DFT results

HSE06 run on ZrGexSi1−xO4 (x = 0.9) (space group I41/a), chemically disordered alloy finished: conduction band edge near k = (0.39, 0.39, 0.89) relative to the VBM = 6.05 eV, conduction band edge near k = (0, 0, 0.64) relative to the VBM = 6.15 eV
HSE06 run on Cu2Zn0.625Mg0.375SiS4 (space group Pmn21), random alloy finished: conduction band edge near k = (0, 0, 0.4) relative to the VBM = 3.07 eV, conduction band edge near k = (0, 0, 0.22) relative to the VBM = 3.08 eV
HSE06 run on ZrGexSi1−xO4 (x = 0.25) (space group I41/a), chemically disordered alloy finished: conduction band edge near k = (0.55, 0.13, 0.02) relative to the VBM = 6.02 eV, conduction band edge near k = (0, 0, 0.64) relative to the VBM = 6.13 eV
HSE06 run on Cu2ZnSiSe0.417S3.583 (space group Pmn21), chemically disordered alloy finished: conduction band edge near k = (0, 0, 0.4) relative to the VBM = 2.84 eV
HSE06 run on YV0.75P0.25O4 (space group I41/amd), random alloy finished: conduction band edge near k = (0, 0, 0.19) relative to the VBM = 4.72 eV, conduction band edge near k = (0.19, 0.19, 0) relative to the VBM = 4.72 eV, conduction band edge near k = (0.36, 0.36, 0) relative to the VBM = 5.06 eV
HSE06 run on GaSb0.489P0.511 (space group F-43m), random alloy finished: L-point conduction-band edge relative to the valence-band top = 1.46 eV, conduction band edge near k = (0.85, 0, 0) relative to the VBM = 1.59 eV, conduction band edge near k = (0.35, 0.35, 0.35) relative to the VBM = 1.63 eV
HSE06 run on SrMg2Sb1.476As0.524 (space group P-3m1), chemically disordered alloy finished: conduction band edge near k = (0, 0.42, 0.38) relative to the VBM = 1.82 eV
HSE06 run on GaSb0.378P0.622 (space group F-43m), random alloy finished: L-point conduction-band edge relative to the valence-band top = 1.61 eV, conduction band edge near k = (0.85, 0, 0) relative to the VBM = 1.66 eV, conduction band edge near k = (0.35, 0.35, 0.35) relative to the VBM = 1.76 eV